otherwise H-covered Si(001)-2×1, reaction GeH3* → GeH* + H2(g) (elimination from an adsorbed fragment; the group's H leaves with one of its own H atoms) at the two atoms of one dimer (Si-GeH3 and Si-H), 2.36 nm² cell | transition-state theory on RPBE//r2SCAN+rVV10 (remark: not checked against measurements; a higher saddle may lie on the way; the surface rearranged as it relaxed) | log10 k (k in s⁻¹) at 400 °C 1.5 | log10 k (k in s⁻¹) at 600 °C 4.1 | log10 k (k in s⁻¹) at 800 °C 5.8 | log10 k (k in s⁻¹) at 1000 °C 7.0
H-terminated Si0.5Ge0.5(001)-(2×1), pseudomorphically strained to Si (−2.0%), reaction Si2H6(g) + H* → SiH3* + SiH4(g) (exchange with a surface group; the molecule's Si atom gives one of its own H atoms to the leaving group, and takes the surface's) at a surface Si atom, slab model with a 2.36 nm² lateral cell | transition-state theory on ωB97M-V//r2SCAN+rVV10 (remark: not checked against measurements; one random arrangement of the alloy) | log₁₀ of the first-order rate constant for reaction from the adsorbed state, in s⁻¹, at 800 °C 3.9 | log₁₀ of the first-order rate constant for reaction from the adsorbed state, in s⁻¹, at 1000 °C 5.3